DFT results

PBEsol + non-self-consistent spin-orbit coupling on rescaled r²SCAN geometries gives a free-standing 1.13 nm thick (10-11) film of TaSi2 (P6222) (29 atomic layers, both faces Si-terminated and cut 0.67 Å above the next Si layer, 300 K, current along [11-2-3]) (remark: not checked against measurements) a ballistic conductance per unit width G/W of 3.81 G₀/nm, a Sharvin conductance per unit area of 0.262 ×10¹⁵ S/m², a ratio of ballistic conductance per cross-sectional area to that of the bulk of 0.695 and an electrical conductivity normalized to the bulk value for the same constant relaxation time of 0.308.
PBEsol + non-self-consistent spin-orbit coupling on rescaled r²SCAN geometries predicts that a free-standing 0.93 nm thick (010) film of RhSi (Pnma) (6 atomic layers, 300 K, current along [100]) (remark: not checked against measurements) has a ballistic conductance per unit width G/W of 2.74 G₀/nm, a Sharvin conductance per unit area of 0.230 ×10¹⁵ S/m², a ratio of ballistic conductance per cross-sectional area to that of the bulk of 1.95 and an electrical conductivity normalized to the bulk value for the same constant relaxation time of 3.13.
RPBE on rescaled r²SCAN geometries predicts that a free-standing 2.2 nm thick (100) film of TaN (Fm-3m) (10 atomic layers, 300 K, current along [001]) (remark: not checked against measurements) has a G_ball/W (ΔE_F = -0.2 eV) of 27.1 G₀/nm, a G_ball/W (ΔE_F = -0.1 eV) of 27.1 G₀/nm, a G_ball/W (ΔE_F = +0.1 eV) of 25.5 G₀/nm and a G_ball/W (ΔE_F = +0.2 eV) of 25.9 G₀/nm.
RPBE on rescaled r²SCAN geometries predicts that a free-standing 0.39 nm thick (0001) film of Al3Ir (P63/mmc) (3 atomic layers, both faces Al-terminated and cut 1.32 Å above the next Al/Ir layer, 300 K, current along [11-20]) (remark: not checked against measurements; very sensitive to the Fermi level; run without spin, though it may be magnetic) has a ballistic conductance per unit width G/W of 3.62 G₀/nm, a Sharvin conductance per unit area of 0.716 ×10¹⁵ S/m², a ratio of ballistic conductance per cross-sectional area to that of the bulk of 2.77 and an electrical conductivity normalized to the bulk value for the same constant relaxation time of 1.35.